Computed values

r2SCAN+D3(BJ) gives ordered In0.25Ga0.75Se (P3m1, no. 156) a lattice parameter a of 3.816 angstrom, a cell parameter along the c axis of 16.29 angstrom, a calculated density of 5.171 g/cm3 and a mean nearest-neighbour (NN) spacing of 2.495 angstrom.
PET-MAD-S 1.6 (machine-learned potential) gives SnMoS4 (P3m1, no. 156) (remark: doubtful: it includes the strain energy of another functional's geometry) a ΔHf of -0.53 eV/atom.
r²SCAN gives Ga7As3Sb4 (Cm) (remark: doubtful: the gap is so narrow that the bands may be inverted) a harmonic mean of the directional hole effective masses of 0.056 m₀.
GGA-PBE gives LaYTi2O6 (Pm, no. 6) a magnetic moment per atom of 0.20 μB/atom.
HSE06@PBE predicts that Al4SeS3 (P3m1) (on the lattice of Ga4SeS3) has a calculated minimum direct band gap of 3.076 eV.
GGA-PBE predicts that Ni2InSn (Fm-3m) (+2% biaxial strain in the (001) plane, other dimensions held) has a mean nearest-neighbour (NN) spacing of 2.778 angstrom, a minimum distance from In to its nearest neighbors of 2.778 angstrom and a longest In bond length in the first coordination shell of 2.778 angstrom.
DFT-LDA predicts that wurtzite HgS (P63mc) (started as wurtzite) has a θD from the mean sound velocity of 169.3 K. In experiments on HgS (phase not stated), the Debye temperature is 152 K (calorimetric, extrapolated to 0 K).
MACE-MPA-0 (machine-learned potential) gives Mo2C (Pbcn, no. 60) (-1% equibiaxial strain in (001)) a V/N of 12.3 Å3/atom.
WC gives Ag (C2/m, no. 12) (ε_biax = +2.4% in the (001) plane, all other strains zero) an electronic DOS in a window of about ±0.2 eV centered on the Fermi energy of 0.285 states/eV per atom and a mean magnitude of the group velocity on the Fermi surface of 13.65 10⁵ m/s.
GGA-PBEsol gives Ni3Al5 (P4/mmm) (-2% biaxial strain in the (001) plane) a strain energy of 4.420 meV atom⁻¹ and a mean biaxial stress (tension positive) of -2.943 GPa.
GGA-PBE predicts that NiZrP2 (P4/nmm, no. 129) has a stiffness matrix element C33 of 245.1 GPa, a stiffness matrix element C44 of 80.85 GPa, a νH of 0.279, an isotropic aggregate VP of 6.568 km s⁻¹, a S-wave velocity of the polycrystalline material of 3.634 km s⁻¹ and a θD from the mean sound velocity of 493.1 K.
rev-vdW-DF2 predicts that α-SnO (P4/nmm, no. 129) (starting from the P4/nmm structure) has a relative energy E_rel (reference: Cmc21 structure) of -118.7 meV atom⁻¹.